Simulation summary

trigonal Fe$_3$Ti$_2$Si (space group P$\bar{3}$m1) was studied in PBEsol, where its B$_0$ equals 236 GPa.

Within PBEsol, HfTi3N4 (space group I4/mmm) is found to have a heat of formation of -1.9 eV per atom.

Within r2SCAN, monoclinic InGa$_2$PSb$_2$ (space group Cm) is found to have a heat of formation of -0.3 eV per atom.

Within PBEsol, tetragonal Y$_3$Ru$_2$In (space group P4/mmm) (+2% biaxial strain in the (110) plane, other dimensions held) is found to have a near-Fermi-level density of states (DOS, window half-width ≈ 0.2 eV) of 0.544 states/eV per atom, an E$_{strain}$ of 9.867 meV atom⁻¹ and a ⟨σ$_∥$⟩ (tension positive) of 3.535 GPa.

Within MACE-MPA-0 (machine-learned potential), Rb2MnI4 (space group I4/mmm) (-2.25% biaxial strain in the (001) plane) is found to have an atomic volume of 44 Å^3/atom.

monoclinic Sc$_6$Pt$_4$AlGa (space group C2/m) was studied in SOGGA, where its atomic volume equals 18 Å^3/atom.

GaAl2BAs4 (space group R3m) was studied in PBEsol, where its elastic stiffness coefficient c$_{33}$ equals 175.7 GPa, its elastic stiffness coefficient c$_{44}$ equals 39.99 GPa, its ν$_H$ equals 0.263, its calculated Vickers hardness (empirical relation) equals 6.733 GPa, its v$_L$ (polycrystal) equals 5.609 km/s and its polycrystalline transverse sound velocity equals 3.183 km/s.

Within r2SCAN, rhombohedral Al$_7$P$_5$As$_2$ (space group R3m) is found to have a lowest optical-branch frequency at the BZ center (negative for an imaginary mode) of 52.17 cm⁻¹, a mean phonon thermal conductivity κ$_{ph}$ at a temperature of 300 K of 53.02 W/(m K), an in-plane (⊥ c) lattice thermal conductivity at 300 K of 64.97 W/(m K), a phonon thermal conductivity along the c-axis at 300 K of 29.10 W/(m K) and an average lattice thermal conductivity of the isotopically pure crystal at 300 K of 53.02 W/(m K).

rhombohedral Pt$_3$Se$_8$ (space group R$\bar{3}$) was studied in r2SCAN, where its calculated energy band gap equals 0.0 eV.

Ga2PN (space group P-4m2) was studied in PBEsol, where its lowest optical-branch frequency at the BZ center (negative for an imaginary mode) equals 127.4 cm⁻¹, its mean phonon thermal conductivity κ$_{ph}$ at a temperature of 300 K equals 44.00 W/(m K), its in-plane (⊥ c) lattice thermal conductivity at 300 K equals 44.64 W/(m K), its phonon thermal conductivity along the c-axis at 300 K equals 42.71 W/(m K) and its average lattice thermal conductivity of the isotopically pure crystal at 300 K equals 45.38 W/(m K).

Within PET-OMAD-S (machine-learned potential), monoclinic InAl$_2$GaAs$_2$Sb$_2$ (space group Pm) (+1.5% biaxial strain in the (010) plane, other dimensions held) is found to have a lowest optical-branch frequency at the BZ center (negative for an imaginary mode) of 39.62 cm⁻¹.

tetragonal Zn$_5$OSe$_4$ (space group I$\bar{4}$m2) was studied in r²SCAN+D3(BJ), where its heat of formation equals -0.9 eV per atom.